Q: What does DFT-r2SCAN give for Y2Ni4GeP3 [P4mm, tetragonal]?
A: The ΔHf is -1.00 eV per atom.

Q: What does DFT-r2SCAN give for Rb3SiO3(NH2) [P-1, triclinic]?
A: The ΔHf is -1.67 eV per atom.